Calculated properties

crystal	method	remark	Gibbs energy of reaction at 298 K and 1 bar [kJ/mol]	Gibbs energy of reaction at 500 K and 1 bar [kJ/mol]	Gibbs energy of reaction at 700 K and 1 bar [kJ/mol]
gas-phase reaction Pd(PF3)3 → Pd(PF3)2 + PF3	ωB97M-V//PBE0-D3(BJ)	not checked against measurements	41	5	-32